Simulation summary

Task: estimate the LAK on r2SCAN geometries result for the 24 Zn atoms in low-density amorphous InGaZnO4 (5.53 g/cm³) (non-defective cell, melt-quench realization 8) (remark: such values missed their lab check; a learned potential made the glass).
Answer: mean size of the quadrupole coupling C_Q of ⁶⁷Zn (over all) 23.6 MHz, mean size of the quadrupole coupling C_Q of ⁶⁷Zn (over the 20 bonded to 4 O) 23.7 MHz and mean size of the quadrupole coupling C_Q of ⁶⁷Zn (over the 3 bonded to 5 O) 15.2 MHz